We ran GGA-PBE on RbCsPtI6 (space group F-43m) (remark: doubtful) and found that its directionally averaged hole effective mass (harmonic mean) is 0.755 m_0.

We ran PET-OMat-S (machine-learned potential) on In2AlN2Sb (space group Pm) and found that its bulk modulus is 67 GPa.

When W3MoO12 (space group P4mm) (-0.8% biaxial strain in the (001) plane) is calculated with GGA-PBE, the calculated E_gap is 0.19 eV.

When Al3Cu (space group Pm-3m) is calculated with WC+SOC, the calculated E_gap is 0.00 eV.

When MoFe2Al (space group Fm-3m) is calculated with r2SCAN+rVV10, the heat of formation is 0.01 eV atom⁻¹.

We ran GGA-PBEsol on perovskite KZnF3 (space group Pm-3m) and found that its CBM effective mass is 0.44 m_0.

When MoTaS2Se2 (space group P3m1) is calculated with r²SCAN, the calculated E_gap is 0.00 eV.

We ran optB86b-vdW on PaIr3 (space group Pm-3m) (+2.4% biaxial strain in the (001) plane) and found that its min. optical phonon freq. at Γ (imag. as negative) is 113.6 cm⁻¹.

We ran GGA-PBEsol on Y6ScInN8 (space group R-3m) (ε_biax = -1% in the (10-10) plane) and found that its mean atomic volume is 13.5 Å3/atom.

When Cu4NH (space group P-43m) (ε_biax = -2.4% in the (001) plane) is calculated with GGA-PBEsol, the min. optical phonon freq. at Γ (imag. as negative) is 65.94 cm⁻¹.

When AgCrS2 (space group R3m) is calculated with PET-OMat-S (machine-learned potential) (remark: without LO-TO splitting), the highest-frequency Γ mode without LO–TO splitting is 366 cm⁻¹.

As measured, Ga0.75Al0.25As (alloy, F-43m) has a band gap of 1.81 eV (film, 300 K, direct, reflectivity). When Ga3AlAs4 (space group P3m1) (+0.5% biaxial strain in the (0001) plane) is calculated with PBE0@PBE, the calculated E_gap is 1.99 eV.

We ran HSE on Pb3ZnTe4 (space group Cmmm) and found that its calculated E_gap is 0.00 eV.

We ran r²SCAN on cubic SrTiO3 (space group Pm-3m) (ε_[111] = -1.5%, uniaxial) and found that its E_strain is 2.722 meV atom⁻¹ and its longitudinal stress in uniaxial tension (+) or compression (−) is -4.643 GPa.

When BaSrZr2O6 (space group P4/mmm) (P = 3 GPa) is calculated with rigid-ion Morse (force field), the mean atomic volume is 14.3 Å3/atom.

We ran GGA-PBE on a two-dimensional (2D) nanosheet of MoS2 (+1.5% uniaxial strain along the shortest lattice vector) and found that its mean NN distance is 2.408 Å, its thickness excluding van der Waals radii is 3.115 Å, its minimum first-shell distance around Mo is 2.408 Å, its d_max from Mo to its first coordination shell is 2.421 Å and its in-plane lateral strain is -0.376 %.